Calculated properties

MS0 predicts that neutral antisite Nb on the Sn sublattice (NbSn) (site 2 of 2) in Sn2MoNbS8 (space group Pmm2) (24-atom cell, from the pure elements) (remark: doubtful: it includes the strain energy of another functional's geometry) has a formation energy of -2.87 eV. r²SCAN predicts that Ca2NH(11-20) (space group R-3m) (7.1 Å film) has a surface formation energy of 1.24 J m⁻². HSE gives ThFr2I6 (space group P-3m1) a formation energy of -1.66 eV per atom. DFT-LDA gives Ag-site Pb (PbAg) in NiAgTe2 (space group R-3m) (1 in 7) (remark: doubtful: it includes the strain energy of another functional's geometry) a ΔE_sub of 0.14 eV. vdW-DF3-opt1 predicts that MgBa2S2I2(1 0 0) (space group I4/mmm) (12.4 Å film) has an ionization potential of 4.60 eV. MACE-MPA-0+D3(BJ) (machine-learned potential) predicts that the (001) surface of In2HfO5 (space group Cmcm) (5.4 Å film) has a surface formation energy of 1.40 J m⁻². HSE predicts that ZnRh2Y3Mg3 (space group P-62m) (remark: doubtful: it includes the strain energy of another functional's geometry) has a formation energy of -0.58 eV per atom. r²SCAN gives AlCuMg2(11-20) (space group P63/mmc) (10.9 Å film) a mean nearest-neighbor separation of 2.611 Å, a separation of the film's two opposite outermost atomic planes of 9.314 Å and a shortest nearest-neighbor distance of 2.403 Å.